crystal & system & method & remark & result \\
\hline
AlInP$_2$(112) [zincblende (110)]/MgGeN$_2$(010) junction & - & r2SCAN+rVV10 with HSE06 band edges & - & valence band offset of AlInP$_2$ with respect to MgGeN$_2$ 1.42 eV; conduction band offset of AlInP$_2$ with respect to MgGeN$_2$ -0.56 eV \\
InGa$_3$N$_4$(010) [wurtzite (11-20)] with a TaN(10$\bar{1}$0) (P$\bar{6}$2m) overlayer & - & r2SCAN+rVV10 & - & shortest interfacial contact distance 2.05 Å; interface dipole 0.77 eV \\
F-43m AlP(110) on P-3m1 SrMg2As2(0001) & - & r2SCAN+rVV10 & - & work of separation W$_{sep}$ 0.90 J/m2; shortest interfacial contact distance 2.45 Å; interface dipole 1.57 eV \\
Au(001)/Mg$_2$SiO$_4$(100) & - & r2SCAN+rVV10 with HSE06 band edges & - & n-type Schottky barrier 4.15 eV \\
a-HfO$_2$ with an AlCr metal gate & - & r2SCAN meta-GGA & a learned potential made the glass & Φ$_m$ of the separated electrode 4.189 eV; ideal work of separation with unrelaxed surfaces 2.019 J/m2 \\
Si$_{0.5}$Ge$_{0.5}$/Si(001) heterojunction with Pb on an interfacial Ge or Si site & 1.69×10¹⁴ per cm² & r2SCAN meta-GGA & the alloy is an ordered stand-in & energy for Si-site substitution in the Si$_{0.5}$Ge$_{0.5}$ interior with respect to the main interfacial site 0.01 eV; energy for Ge-site substitution in the Si$_{0.5}$Ge$_{0.5}$ interior with respect to the main interfacial site 0.03 eV \\
R3m MoS2(0001) on P42/mmc PtS(112) & - & r2SCAN+rVV10 with HSE06 band edges & - & valence band offset of MoS$_2$ with respect to PtS -0.16 eV; conduction band offset of MoS$_2$ with respect to PtS -0.32 eV \\
MoSeTe/WSSe bilayer & - & r2SCAN+rVV10 with HSE06 band edges & - & conduction band offset of MoSeTe with respect to WSSe -0.109 eV \\
RuAs$_2$(010)/YCrO$_3$(110) junction & - & r2SCAN+rVV10 with HSE06 band edges & - & valence band offset of RuAs$_2$ with respect to YCrO$_3$ 1.49 eV; conduction band offset of RuAs$_2$ with respect to YCrO$_3$ -1.95 eV \\
BiAlxY1−xO3 (x = 0.25)/BaSnO3 heterojunction, (001) orientation, at the in-plane lattice constant of LaInO3 & - & a dielectric-dependent hybrid + spin-orbit coupling & this method failed a lab check: barrier for electrons & conduction band offset of BaSnO$_3$ with respect to BiAl$_{0.25}$Y$_{0.75}$O$_3$ -1.781 eV \\
TiTc(110) contact on Si(110) & - & r2SCAN+rVV10 with HSE06 band edges & this method failed a lab check: a barrier's change between two metals on one substrate & n-type Schottky barrier 0.55 eV; p-type Schottky barrier 0.56 eV \\
TbN(100) with an A15 W(100) overlayer & - & r2SCAN+rVV10 & - & shortest interfacial contact distance 2.01 Å; interface dipole 2.47 eV \\